PdAs2, (001)-oriented film, ≈9 Å thick, As → Bi substitution at the outermost As sites by DFT (PBEsol) -> mean density of states in a window of roughly ±0.2 eV centred on EF 0.510 states/eV per atom